formula	symmetry	case	method	remark	result
an O vacancy near the interface of amorphous Al2O3 on amorphous InGaZn4O7	-	0.2 Å into the amorphous InGaZn4O7 from interface 2, total charge +1, reaction: H in the O vacancy → the vacancy + H on a nearby anion	HISS + transition-state theory with a kT/h prefactor	one path at one site in one model; may include a change elsewhere in the stack; not checked against measurements	log10 of the zero-point-corrected forward rate per second (at 125 °C) -9.2; log10 of the zero-point-corrected forward rate per second (at 400 °C) 0.0
gas-phase dissociative ionization e⁻ + GaCl3(PMe3) → GaCl2(PMe3) + Cl⁺ + 2 e⁻	-	-	PBE0-D3(BJ)//ωB97X-D3(BJ)	not checked against measurements	thermochemical threshold energy at 0 K 17.41 eV
OH/4H-SiC(0001) (1 ML, Si on-top sites)	-	band of the antisymmetric C-H stretch of CH3 bonded to Si (6 modes per cell) at the reacting site after the step O-H* + SiMe3(NMe2) → O-SiMe3* + HNMe2, computational cell 1.0 nm² in area	PBEsol	not checked against measurements; an idealized termination; the product may have lower forms; rough, from few k-points	infrared intensity (per cell, summed over both in-plane directions) 32 km/mol
Ga2O3	C2/m, #12	β-Ga₂O₃ prototype, setting b < c < a, β = 104°, tensile axis ∥ [101], other σij = 0	HSE06 on r2SCAN geometries	the same calculation in r2SCAN missed its lab check	ideal tensile strength (estimated at r2SCAN's peak strain) 11.4 GPa
rearranged form of amorphous Si3N4 with NH2 and NH	-	one impact of a neutral 25 eV Ar atom, incident along the normal, on a line that passes 1.12 Å from N 4.2 Å below the top and 0.41 Å from Si 5.2 Å below the top, slab at 0 K, depths below the host's highest atom, negative above it	r2SCAN molecular dynamics	one trajectory, not a mean; a learned potential made the glass	depth of the projectile (at 1.2 fs) -1.05 Å; depth of the projectile (at 7.1 fs) -0.40 Å; depth of the projectile (at 13 fs) 0.25 Å; depth of the projectile (at 19 fs) 0.90 Å; depth of the projectile (at 25 fs) 1.54 Å; depth of the projectile (at 31.1 fs) 2.19 Å
ZrBr	R-3m, #166	crystal structure from r2SCAN	LAK	without dispersion, so weakly bound layers or chains may lie too far apart; its Fermi surface is small, so slight doping could change this greatly; it has a gap, or nearly one, in some functional, so may be no metal	mean Fermi velocity 1.65 ×10⁵ m/s
amorphous HfO2 with 6.7 OH per 100 Å² of surface	-	reaction O-H* + MoO2Cl2 → O-MoO2Cl* + HCl at a full inhibitor layer of acetylacetone (enol) (bound by Hacac + OH* → C5H7O2* + H2O; 3.3 per nm²), less one molecule per cell,, 1.19 nm² of surface per supercell	r2SCAN+rVV10	not checked against measurements; from a constrained structure, not a true saddle; one patch of a glass that a learned potential made; the products lie above the transition state	transition-state energy (relative to the separated reactants) -0.87 eV; shift of the transition-state energy by the inhibitor (inhibited less uninhibited surface, each at its best site) 0.24 eV
the reaction cyclo[CH(O)CH2CH2CHCHCH2CH2CH]* → cyclo[CCH2CH2CHCH(O)CH2CH2CH]* + H* on Ir(211)	-	-	RPBE//rev-vdW-DF2	not checked against measurements	reaction energy (each species adsorbed separately) -0.64 eV
As DB (AsGaIn back-bonded) near Al2O3/In0.5Ga0.5As(001) with As termination	-	1.4 Å into the In0.5Ga0.5As from interface 2, the lower As-terminated (001) face of In0.5Ga0.5As against Al2O3, total charge 0, reaction: As• + NH3 → As-NH2 + H	r2SCAN+rVV10	one path at one site in one model; the bonds that change differ from those named; the released atom ends up bonded, not free; the products have a lower arrangement; not checked against measurements	reverse barrier 0.49 eV; reaction energy (final less initial state) 0.44 eV
dissociation of gaseous Cu(NH2)2 into Cu(NH2) and NH2	-	-	PBE0-D3(BJ)//ωB97X-D3(BJ)	not checked against measurements; the double hybrid and the other functionals disagree	bond dissociation energy at 0 K 2.80 eV
Zr2Ni12P7	P-6, #174	crystal structure from r2SCAN	r2SCAN	-	ballistic conductance per area (across the (0001) plane) 0.255 ×10¹⁵ S/m²; ballistic conductance per area (across the (10-10) plane) 0.138 ×10¹⁵ S/m²; ballistic conductance per area (across the (11-20) plane) 0.137 ×10¹⁵ S/m²; ballistic conductance per area (across the (10-11) plane) 0.245 ×10¹⁵ S/m²
H2O uptake by the [Ge(HPO4)(OH)3]⁻ anion in aqueous solution yielding the [Ge(HPO4)(OH)4]²⁻ dianion and H⁺	-	ligand, in any protonation state: phosphate	DLPNO-CCSD(T)/CBS//B3LYP-D4 plus ωB97M-V/SMD solvation with no outer waters and a literature proton hydration energy	the same calculation in ωB97M-V/SMD missed its lab check; the method's mean absolute error on like measurements is 4.4 log units	pKa at 25 °C 11.2
In-Zn-O in the amorphous phase (In:Zn at. ratio 5:1)	-	O atom (bonded to 4 In; 3.05 Å from the defect) at an O vacancy holding two H (charge +2; as one H on metal and a hydroxyl; the missing O was bonded to 4 In and 1 Zn; nearest metals Zn at 2.0 Å, In at 2.3 Å, In at 2.6 Å, In at 2.7 Å and In at 2.8 Å)	HSE06 on r2SCAN geometries	such values missed their lab check; a learned potential made the glass	quadrupole coupling C_Q of ¹⁷O -1.42 MHz
Ta(CO)3 adsorbate on Al3Ta(110), Al-terminated	-	-	rev-vdW-DF2	-	net Bader charge on the adsorbate -0.80 e; work function change on adsorption (one adsorbate per 1.4 nm²) 0.99 eV; highest harmonic wavenumber of the adsorbate 1924 cm-1
t-phase Hf0.5Zr0.5O2 (P42/nmc) with 12.5% Ga (cation-site basis) and 3.12% compensating O vacancies (O-site basis)	-	coherent with the (001) plane of the polar phase at -2% biaxial strain, in its own most stable orientation, one SQS supercell (Hf14Zr14Ga4O62)	LDA	the same calculation in r2SCAN+rVV10 missed its lab check; the tetragonal cell is distorted, and is tetragonal only on average	mean static permittivity (at fixed strain) 26.4; static permittivity normal to the film (at fixed strain, with its fourfold axis in the film's plane) 29.0; lowest principal static permittivity (at fixed strain) 23.5; middle principal static permittivity (at fixed strain) 25.7; highest principal static permittivity (at fixed strain) 30.0
gaseous Mo(NtBu)(OH)2	-	name: (tert-butylimido)dihydroxomolybdenum	ωB97X-D3(BJ)	a ground state's spin is unsure	Mo-N distance 1.689 Å; Mo-O distance (center to ligand) 1.871 Å; N-Mo-O angle 116 degrees; O-Mo-O angle 127 degrees